At the PET-OMat-S (machine-learned potential) level, V_Ti^{0} in tausonite (TiSrO3) (40-atom cell, from the pure elements) shows a formation energy of 14.4 eV.

At the DFT (PBEsol) level, Ta_Ti^{0} in TiWTa2Si4 in Pmm2, orthorhombic (32-atom cell, from the pure elements) shows a formation energy of 0.5 eV.

At the MACE-MPA-0 (machine-learned potential) level, Cu_S^{0} in famatinite Cu3SbS4 in I-42m, tetragonal (32-atom cell, from the pure elements) shows a formation energy of 1.6 eV.

At the MACE-MPA-0 (machine-learned potential) level, V_Si^{0} (site 3 of 7) in GeSi11 in Pmm2, orthorhombic (24-atom cell, Si-rich) shows a formation energy of 2.7 eV.

At the SevenNet-l3i5 (machine-learned potential) level, W_V^{0} in W2VN3 in R32, rhombohedral (24-atom cell, from the pure elements) shows a formation energy of 2.1 eV.

According to DFT (PBE), a neutral N vacancy (site 2 of 2) in δ-MoN in P63mc (32-atom cell, N-rich) has a formation energy of 1.8 eV.

At the DFT (PBE) level, V_Al^{0} in AlGaInSb3 in P3m1, trigonal (24-atom cell, from the pure elements) (remark: doubtful) shows a formation energy of 1.9 eV.

At the DFT (PBEsol) level, a neutral O vacancy (site 1 of 2) in ScBi2FeO6 in R3 (30-atom cell, from the pure elements) (remark: not the ground state) shows a formation energy of 4.0 eV.

At the SevenNet-0 (machine-learned potential) level, V_S^{0} (next to 1 Pt and 2 Sn) in PtSnS2Se2 in Pm, monoclinic (24-atom cell, from the pure elements) (remark: doubtful: it includes the strain energy of another functional's geometry) shows a formation energy of 0.7 eV.

According to MACE-MPA-0 (machine-learned potential), a neutral Te-on-Bi antisite in Bi2O2Te in I4/mmm (25-atom cell, from the pure elements) has a formation energy of 1.9 eV.

At the MACE-MPA-0 (machine-learned potential) level, H_i^{0} in AlGaIn2N4 in Pm, monoclinic (32-atom cell, from the pure elements) shows a formation energy of 0.7 eV.

According to PBE+D3(BJ), a neutral Te vacancy in HfTeS2 in P21/m (32-atom cell, from the pure elements) has a formation energy of 0.1 eV.

According to r²SCAN+rVV10, V_Sn^{0} (site 4 of 5) in Sn5CdS6 in Pm, monoclinic (24-atom cell, from the pure elements) has a formation energy of 1.5 eV.

At the r²SCAN+rVV10 level, V_Nb^{0} (site 1 of 2) in TaNb2TiC4 in P2/m, monoclinic (32-atom cell, from the pure elements) shows a formation energy of 5.4 eV.

At the MACE-MPA-0 (machine-learned potential) level, V_O^{0} in ZnO in P42/mnm, tetragonal (32-atom cell, Zn-rich) shows a formation energy of 1.1 eV.

At the PET-MAD-S 1.6 (machine-learned potential) level, V_As^{0} in Cd2AsP3 in C2, monoclinic (24-atom cell, from the pure elements) shows a formation energy of 1.7 eV.

At the DFT (PBE) level, V_Nb^{0} in a sheet of NbO2 (under +1% of biaxial strain in its plane, 36-atom cell, Nb-rich) shows a formation energy of 1.6 eV.

According to optB88-vdW, V_Bi^{0} in GeBi2Te4 in R-3m, rhombohedral (28-atom cell, from the pure elements) (remark: doubtful: it includes the strain energy of another functional's geometry) has a formation energy of 2.2 eV.

At the PET-OMat-S (machine-learned potential) level, v_V^{0} (next to 6 N) in V3CN2 in P-3m1, trigonal (24-atom cell, from the pure elements) shows a formation energy of 1.5 eV.

According to DFT (PBEsol), In_Sc^{0} in Al2InScO6 in R3, rhombohedral (40-atom cell, from the pure elements) has a formation energy of 5.0 eV.

At the DFT (PBEsol) level, V_Se^{0} (site 1 of 3) in Sn4Ge2Se3Te3 in Pm, monoclinic (24-atom cell, from the pure elements) shows a formation energy of 2.3 eV.

At the PW91 level, a neutral S-on-Se antisite in a sheet of Ga2SeS (36-atom cell, from the pure elements) (remark: doubtful: it includes the strain energy of another functional's geometry) shows a formation energy of -0.2 eV.

At the DFT (PBEsol) level, a neutral C-on-N antisite in Hf4Al2CN in P-3m1 (32-atom cell, from the pure elements) (remark: doubtful: it includes the strain energy of another functional's geometry) shows a formation energy of 1.5 eV.

According to r2SCAN meta-GGA, V_Sn^{0} (next to 3 S and 3 Te) in Sn3STe2 in P-3m1, trigonal (24-atom cell, from the pure elements) (remark: doubtful) has a formation energy of 0.1 eV.